Computed values

Task: estimate the B3LYP-D4/C-PCM with 12 explicit outer waters result for [TiCl4(OH)(H2O)]²⁻(aq) (octahedral, S = 1/2).
Answer: mean bond length from Ti to Cl 2.524 Å, mean bond length from Ti to hydroxide 1.891 Å, mean bond length from Ti to water 2.167 Å, number of hydrogen bonds donated to the outer waters 3 and number of hydrogen bonds accepted from the outer waters 11